Computed values

OsSi4As4 (P1) | r2SCAN shifted to the HSE06 gap | principal refractive index at 589 nm (axis inclined 24° to c): 4.02 | index of refraction at 589 nm along a principal axis tilted 20° from b: 4.11 | n(589 nm) at 39° from the a axis: 4.23